At the r2SCAN meta-GGA level, Li(Zr) in baddeleyite (zirconia) (charge -1, C1 symmetry, atom: the defect's O, with 1 O, 2 Zr and 1 Li as neighbours) shows an on-site force constant along the stiffest axis (all other atoms fixed) of 24.4 eV/Å², an on-site force constant along the intermediate principal axis (all other atoms fixed) of 14.4 eV/Å² and an on-site force constant along the softest direction (all other atoms fixed) of 4.17 eV/Å². According to r2SCAN meta-GGA, the (Hf(Y) + Si(Y)) complex in bixbyite yttrium oxide (charge -2, C1 symmetry, atom: the defect's Si, with 2 O and 1 Y as neighbours) has an on-site force constant along the stiffest axis (all other atoms fixed) of 18.3 eV/Å², an on-site force constant along the intermediate principal axis (all other atoms fixed) of 14.1 eV/Å² and an on-site force constant along the softest direction (all other atoms fixed) of 5.07 eV/Å². At the r2SCAN meta-GGA level, the (Al(Si) + H(i)) complex in 3C-silicon carbide (3C polytype, charge 0, Cs symmetry, atom: the defect's H, with 1 C and 1 Al as neighbours) shows an on-site force constant along the stiffest axis (all other atoms fixed) of 27.8 eV/Å², an on-site force constant along the intermediate principal axis (all other atoms fixed) of 7.57 eV/Å², an on-site force constant along the softest direction (all other atoms fixed) of 1.53 eV/Å² and a ΔZPE (H − D, harmonic approximation) of 85 meV. At the r2SCAN meta-GGA level, La on Hf's site next to interstitial H in monoclinic HfO2 (P21/c) (charge -2, C1 symmetry, atom: the defect's H, with 2 Hf, 4 O and 1 La as neighbours) shows an on-site force constant along the stiffest axis (all other atoms fixed) of 6.73 eV/Å², an on-site force constant along the intermediate principal axis (all other atoms fixed) of 5.56 eV/Å², an on-site force constant along the softest direction (all other atoms fixed) of 3.15 eV/Å² and a ΔZPE (H − D, harmonic approximation) of 63 meV.